First-principles data

LiHg<sub>2</sub>InTe<sub>4</sub> (I-42m, no. 121) was studied in r2SCAN+rVV10, where its net magnetic moment equals 0.0 μB per atom.
Within r2SCAN+rVV10, lead fluorobromide (R-3m, no. 166) is found to have a net magnetic moment of 0.0 μB per atom.
Within r2SCAN+rVV10, KYZnTe<sub>3</sub> (Cmcm, no. 63) is found to have a net magnetic moment of 0.0 μB per atom.
CsLaS<sub>2</sub> (R-3m, no. 166) was studied in r2SCAN+rVV10, where its net magnetic moment equals 0.0 μB per atom.
Ca<sub>2</sub>PdH<sub>6</sub> (Fm-3m, no. 225) was studied in r2SCAN, where its net magnetic moment equals 0.0 μB per atom.
NaAlSnS4 (I-4) was studied in r2SCAN, where its net magnetic moment equals 0.0 μB per atom.
Within r2SCAN, yttrium oxyselenide (I4/mmm, no. 139) is found to have a net magnetic moment of 0.0 μB per atom.
Within r2SCAN, KBa<sub>2</sub>Nb<sub>3</sub>O<sub>10</sub> (Cmcm, no. 63) is found to have a net magnetic moment of 0.0 μB per atom.